Simulation summary

GGA-PBEsol run on diamond cubic Si [Fd-3m], migration of the tantalum interstitial, path: the lowest for long-range travel, charge +1 finished: migration energy = 2.49 eV
r²SCAN run on a-GaZnO (Ga:Zn = 5:1), O atom (bonded to 2 Ga and 1 Zn; 2.91 Å from the defect) at an O vacancy holding one H (charge -1; as H on metal; the missing O was bonded to 2 Ga and 2 Zn; nearest metals Ga at 1.4 Å, Ga at 1.7 Å, Ga at 2.1 Å, Ga at 3.0 Å and Ga at 3.6 Å) (remark: such values missed their lab check; a learned potential made the glass; metals trap two of the electrons, and in HSE06 such forms are almost never as stable as charge +1) finished: ¹⁷O quadrupolar coupling constant C_Q = 4.12 MHz, asymmetry ηQ of the quadrupole coupling tensor = 0.49
r2SCAN+rVV10 run on S adsorbed on clean Al(110), coverage 17.8 nm⁻², A = 0.90 nm² per surface cell (remark: a rebuilt layer, which a real surface needn't reach) finished: initial mean Bader charge of surface Al later bonded to 1 added S = 0.07 e, final-state mean Bader charge of surface aluminum bonded to 1 added S = 0.58 e, mean Al–Al back-bond length before modification, for back bonds that stay intact, surface Al bonded to 1 of the added S = 2.825 Å, dbb(Al–Al), mean over intact back bonds, after modification, surface Al bonded to 1 added S = 2.851 Å
PBEsol on HSE06 geometries run on wurtzite GaN, complex formed by nitrogen-site fluorine and a missing gallium atom, charge +1, spin 1, about Cs symmetry, nucleus: F with 3 Ga at 2.08 to 2.11 Å, part of the defect, 3.6 Å from the atom with the most spin (remark: the ground state is unsure; in a test radical the isotropic part was over 25% off the all-electron value) finished: a_iso(¹⁹F) = -4.85 MHz, anisotropic ¹⁹F hyperfine constant b (A∥ = a + 2b) = 0.46 MHz
ωB97M-V//ωB97X-D3(BJ) run on gaseous Ni(N2), name: (dinitrogen)nickel (remark: not checked against measurements; unsure, as CCSD(T) disagrees) finished: vertical ionization energy = 6.91 eV, adiabatic ionization energy = 6.62 eV
DD-r2SCAN run on beta-Si3N4 [P63/m], interstitial Ti, net spin 2 μB at charge 0 and 1 μB at charge -1, in a metastable form at charge 0 (remark: one charge is never the lowest (negative U); such values missed their lab check) finished: energy released on relaxing charge state 0 from the equilibrium geometry of charge state -1 to its own = 1.09 eV, SHR in charge state 0, from the geometry of charge state -1 = 26, effective vibrational quantum ħΩ at charge 0 along the generalized coordinate Q between charge states 0 and -1 = 37 meV, energy released on relaxing charge state -1 from the equilibrium geometry of charge state 0 to its own = 0.80 eV, SHR in charge state -1, from the geometry of charge state 0 = 19, effective vibrational quantum ħΩ at charge -1 along the generalized coordinate Q between charge states 0 and -1 = 34 meV
r²SCAN run on amorphous InGaZnO4 of low density (4.75 g/cm³), O atom (bonded to 2 In and 1 Ga; 2.97 Å from the defect) at interstitial H (charge -1; as a hydroxyl; nearest metals Ga at 2.3 Å, Zn at 2.4 Å, In at 2.6 Å, Zn at 2.9 Å and In at 3.0 Å) (remark: not checked against measurements; a learned potential made the glass; metals trap two of the electrons, and in HSE06 such forms are almost never as stable as charge +1; without the cell's charged background, about 0.2 eV higher per unit of positive charge; with the core hole its sign may differ) finished: O 1s XPS binding energy shift (initial-state approximation) referenced to the mean of all O sites in the defect-free film = 0.26 eV, initial-state O 1s core-level binding energy shift relative to the same atom in the defect-free structure = -0.52 eV
optB88-vdW//rev-vdW-DF2 run on *MoOBr4 → *MoBr4 + *O over Mo(321) (remark: this method puts whole depositions too far uphill) finished: ΔEr (each adsorbed species calculated separately) = -1.60 eV
r2SCAN+rVV10 run on hydrogenated amorphous silicon carbonitride (SiCN:H) with 39% H (modelled as Si36N22C28H54), reaction Si-N + H2 → Si-H + H-N of one molecule with one Si-N bond, at one 1.75 Å bond picked for a low transition state, with the attacked Si bonded to 2 N and 2 C, and the leaving N to 1 H and 2 Si at angles of 108° and 115° to the bond (remark: not checked against measurements; the glass is a bond-switching model) finished: pre-reactive complex energy relative to the separated reactants (free molecule and empty glass) = -0.11 eV
LAK on r2SCAN geometries run on W-doped In2O3 (Ia-3, 9.5×10²⁰ cm⁻³, 3.12% of In sites substituted), r2SCAN cell dimensions of the dopant-free crystal, periodic neutral dopants on 6-coordinate sites with O ligands, local point group 2, spin-orbit effects excluded (remark: not checked against measurements; another form is close in energy, and other methods may prefer it) finished: mag. moment/dopant = 1.97 Bohr magnetons, spin magnetic moment at the W site = 1.51 Bohr magnetons, magnetization on the sites adjacent to W = 0.04 Bohr magnetons
transition-state theory on optB88-vdW//r2SCAN+rVV10 run on bare C54-TiSi2(001), reaction MoCl5 → MoCl5* (between the inhibitors) at a full inhibitor layer of butylphosphonic acid (bound by BuPO3H2 → PC4H10O3* + H*; 3.8 per nm²), 1.57 nm² cell, gas at 10 Pa (remark: not checked against measurements; each molecule is taken to wait as the bound ion; from a constrained structure, not a true saddle; the adsorbed precursor is ionized, so this holds only at about one per cell; the slab has a lower form; the top may be a constrained point on the way into the layer; with estimated vibrations) finished: log10 k_fwd (k_fwd in s⁻¹, adsorbed reactant) at 400 °C = 9.2
B3LYP-D4/C-PCM run on second transition state in the aqueous cleavage of the Ga-P bond of Ga(OH)2(H2O)-PH2 (a cluster model of GaP) by acid hydrolysis with H3O⁺, 3 further explicit waters, etchant at 1 mol/L, hydrolysis; at this point: Ga-P breaks finished: Ga–P(leaving group) distance = 3.324 Å, imag. freq. (abs. value) = 54 cm⁻¹
PBEsol on r2SCAN+rVV10 geometries run on unsupported (110) nanosheet comprising 8 cationic layers of c-HfO2 (Fm-3m), surface loading of 3 H2O for every 36 Å² of each face (remark: the same calculation in r2SCAN+rVV10 missed its lab check; the film left that phase as it relaxed, and what it became depends on the search; rough, as the bare film leaves this phase) finished: E_ads per H2O on the clean slab (negative if exothermic) = -1.554 eV
harmonic transition-state theory on optB88-vdW//rev-vdW-DF2 run on *CH3CHC(O)CHCHC → *CH2CHC(O)CHCHC + *H over Rh(211) (remark: the same calculation in rev-vdW-DF2 missed its lab check on barriers) finished: log10 of the forward rate constant in s⁻¹ at 200 °C = 9.5, log10 of the forward rate constant in s⁻¹ at 300 °C = 10.0, log10 of the forward rate constant in s⁻¹ at 400 °C = 10.4, log10 of the backward rate constant in site⁻¹ s⁻¹ at 300 °C and unit coverages = 6.4
transition-state theory on ωB97M(2)//PBE0-D3(BJ) run on gas-phase reaction GaMe2(OEt) → GaMe2(OH) + C2H4 (remark: not checked against measurements) finished: base-10 logarithm of the high-pressure limiting rate constant (in s⁻¹) at 200 °C = -15.6, base-10 logarithm of the high-pressure limiting rate constant (in s⁻¹) at 300 °C = -10.4, base-10 logarithm of the high-pressure limiting rate constant (in s⁻¹) at 400 °C = -6.8
rev-vdW-DF2//r2SCAN+rVV10 run on bare θ-TaN(0001), ending in Ta, etch step HBr(g) → Br (on 3 Ta) + H (on 3 Ta) (HBr breaking its H-Br bond), A = 0.89 nm² per surface cell (remark: not checked against measurements; its electronic state is in doubt; the surface is metastable, as it has a lower form) finished: reaction energy referenced to the separated reactants = -3.90 eV
LAK on r2SCAN geometries run on amorphous In-Ga-Zn oxide (In:Ga:Zn = 2:1:1), O atom (bonded to 2 In and 1 Zn; 3.16 Å from the defect) at an O vacancy holding two H (charge 0; as two H on metals; the missing O was bonded to 4 In; nearest metals In at 1.9 Å, In at 2.4 Å, In at 2.6 Å, In at 3.5 Å and In at 3.6 Å) (remark: such values missed their lab check; a learned potential made the glass; includes a lasting rearrangement of the glass) finished: ¹⁷O quadrupolar coupling constant C_Q = 4.53 MHz
HSE06-D3(BJ)//r2SCAN+rVV10 run on α-cristobalite SiO2(101) slab terminated with F at an areal density of 4.9 nm⁻², etch step (*O)3SiF + Cl(g) → (*O)2SiClF + *O• (Cl• breaking the Si-O back bond, from the Si side), 1.63 nm² slab model (remark: not checked against measurements; without the halogen atom's spin-orbit coupling) finished: ΔE_ads prior to reaction (< 0 when bound) = -0.14 eV, ΔE_rxn from isolated reactants to product = 1.05 eV
rev-vdW-DF2//r2SCAN+rVV10 run on bare Ge(001)-2×1 surface, reaction SiCl2(g) → SiCl2* (addition to dangling bonds; the Si atom bridges the two sites) at the two atoms of one dimer (bare Ge and bare Ge), lateral cell area of 2.56 nm² (remark: not checked against measurements; one of the step's bonds has already formed) finished: adsorption energy of the reactant before it reacts (negative values mean binding) = -1.14 eV
ωB97X-D3(BJ) run on transition state of the gas-phase reaction SiCl(CH3)3 + SiH3OSiOSiH3 → Si(CH3)3(SiCl(OSiH3)2), singlet path; second reactant: a molecular model of a twofold Si, which is a silylene; surface modeled: silica finished: Si-Cl distance (breaking bond) = 2.37 Å, breaking-bond Si-Cl MBO = 0.59, forming Si–Si bond length = 2.58 Å, Mayer bond order for the newly forming silicon–silicon bond = 0.57, length of the forming Si–Cl bond = 2.39 Å, Mayer bond index for the forming Si-Cl bond = 0.55
optB88-vdW//rev-vdW-DF2 run on the reaction H2O* + O* → 2 OH* on Ni/Si-terminated NiSi(010) (axes b < a < c) (remark: not checked against measurements) finished: ΔEr (each adsorbed species calculated separately) = -0.57 eV
r2SCAN+rVV10 run on SiH3(NMe2) adsorbed on bare Cu(100), molecularly adsorbed at 0.99 per nm² finished: surface deformation energy = 0.16 eV, E_def(adsorbate) = 2.34 eV, ΔE_int of the deformed adsorbate and slab = -4.00 eV, non-local dispersion part of the adsorption energy = -0.52 eV
r2SCAN + transition-state theory with r2SCAN vibrations run on intermetallic Ru2Al3 [I4/mmm], missing aluminum atom (remark: this method missed its lab check on diffusion in compounds; a lower path may exist; uses lower magnetic states in which it wasn't relaxed) finished: base-10 logarithm of the c-axis defect diffusivity in cm²/s at 300 °C = -19.7
ωB97X-D3(BJ) run on gaseous Y(MeCp)3, name: tris(methylcyclopentadienyl)yttrium finished: net atomic charge of yttrium in the Hirshfeld scheme = 0.54 e, Hirshfeld charge on each methylcyclopentadienyl ligand = -0.18 e
HSE06//r2SCAN+rVV10 run on hydroxylated rutile SnO2(110), with 4.7 terminal OH and 4.7 bridging OH per nm², after adsorbing 4.7 HCl per nm², A = 1.29 nm² per surface cell (remark: sensitive to the slab's thickness) finished: valence-band maximum (VBM) of the upper half-slab on the absolute vacuum scale = -8.43 eV, CBM of the slab's upper half vs. vacuum = -5.67 eV
DD-PBE0 on HSE06 geometries run on α-Al2O3 [R-3c], N on O's site next to interstitial H, charge +1, spin 1/2, about C1 symmetry, nucleus: O with 4 Al at 1.87 to 1.99 Å, 2.55 Å from the atom with the most spin finished: isotropic part of the ¹⁷O hyperfine tensor = -20.9 MHz, electron–nuclear dipolar coupling constant T for ¹⁷O (A∥ = A_iso + 2T) = -14.1 MHz, ¹⁷O quadrupole coupling constant = 2.73 MHz, Voronoi spin population of the atom = 0.079 electrons
HSE06 on r2SCAN geometries run on a-In–Ga–Zn–O with cation ratio In:Ga:Zn = 1:4:1, O atom (bonded to 1 In and 2 Ga at 1.83 to 2.25 Å), melt-quench model no. 1, without defects (remark: such values missed their lab check; a learned potential made the glass) finished: ¹⁷O quadrupolar coupling constant C_Q = 5.49 MHz
r2SCAN+rVV10 run on hydrogenated amorphous Si network (H12Si108) in which 10% of the atoms are H, one NH3 molecule, at one cell's bottleneck, in a ring of 17 Si atoms, centred 0.81 Å from the nearest atom of the undisturbed glass, closest contact H to H 1.64 Å, at the transition state (remark: a learned potential made the glass; for the intact gas, which may also react with the glass) finished: QTAIM charge of the molecule = -0.04 e, maximum intramolecular bond distance = 1.030 Å, Δr_max of the host atoms = 1.62 Å, glass strain energy = 1.63 eV
RPBE//rev-vdW-DF2 run on *CH3CHCH2 → *CH2CHCH2 + *H over Ni(111) (remark: not checked against measurements) finished: ΔEr (each adsorbed species calculated separately) = 0.08 eV
DD-RSH-CAM run on diamond (C), substitutional chromium (remark: this charge state isn't settled) finished: closest chromium–carbon distance, charge state 0 = 1.77 Å, displacement of Cr from the lattice site in charge state 0 = 0.03 Å, closest chromium–carbon distance, charge state -1 = 1.77 Å, displacement of Cr from the lattice site in charge state -1 = 0.02 Å
scalar-relativistic Hartree-Fock run on neutral O atom interacting with a neutral Cd atom in vacuum, ΔE = E_pair − ΣE_atom, lowest electronic state identified (remark: not checked against measurements) finished: interaction energy ΔE_int at 1.8 Å = 0.778 eV, interaction energy ΔE_int at 2 Å = 0.039 eV
r²SCAN run on a-In–Ga–Zn–O with cation ratio In:Ga:Zn = 1:3:6, O atom (bonded to 1 Ga and 2 Zn; 3.89 Å from the defect) at interstitial H (charge +1; as a hydroxyl; nearest metals Zn at 2.4 Å, Ga at 2.5 Å, Zn at 2.6 Å, Zn at 2.8 Å and Zn at 2.9 Å) (remark: such values missed their lab check; a learned potential made the glass) finished: ¹⁷O quadrupolar coupling constant C_Q = 5.02 MHz, asymmetry ηQ of the quadrupole coupling tensor = 0.08